Calculated properties

monoclinic SnGe₇Se₅Te₂S in #6 by DFT (LDA) (remark: doubtful: it includes the strain energy of another functional's geometry) → energy of mixing from SnGe7Se5Te3 and SnGe7Se5S3 in the Pm structure 6.976 meV/atom